{"formula": "MgZn7Se8", "sg": "F-43m", "case": "Cu incorporated on the Mg sublattice, an ordered alloy", "xc": "r²SCAN", "minimum Cu–Se interatomic distance in charge state 0 [angstrom]": 2.41, "Cu displacement from the ideal lattice site, charge state 0 [angstrom]": 0.03, "minimum Cu–Se interatomic distance in charge state -1 [angstrom]": 2.40, "Cu displacement from the ideal lattice site, charge state -1 [angstrom]": 0.01}